Simulation summary

At the HSE06@PBE level, rhombohedral CaCdF4 (R-3m) (+2.25% biaxial strain in the (10-10) plane) shows a calculated bandgap of 6.1 eV. At the HSE06@PBE level, TlSe-type KInS2 (on the lattice of TlInS2) shows a calculated bandgap of 3.2 eV.